Computed values

gaseous BF(OH) (name: fluoro(hydroxo)boron) was studied in ωB97M-V//ωB97X-D3(BJ), where its B 2s share of the extra electron's orbital in the relaxed anion equals 45 %, its B 2p share of the extra electron's orbital in the relaxed anion equals 26 %, its O 2p share of the extra electron's orbital in the relaxed anion equals 7 %, its F 2p share of the extra electron's orbital in the relaxed anion equals 5 %, its share of the extra electron's orbital in the relaxed anion that lies outside the free atoms' occupied shells equals 16 % and its root-mean-square radius of the extra electron's orbital in the relaxed anion equals 1.8 Å.